{"compound": "monoclinic Cd3Zn3S2Te4", "space_group": "No. 8", "system": "+1.5% biaxial strain in the (001) plane, other dimensions held", "method": "GGA-PBEsol", "energy difference ΔE with respect to the unstrained lattice [meV per atom]": 4.277, "mean in-plane stress σ∥ (positive = tensile) [GPa]": 1.595}
{"compound": "orthorhombic ordered ZrMoAl0.75Ga0.25", "space_group": "No. 38", "system": "+2.4% biaxial strain in the (001) plane, other dimensions held", "method": "GGA-PBEsol", "remark": "doubtful", "energy difference ΔE with respect to the unstrained lattice [meV per atom]": 21.69}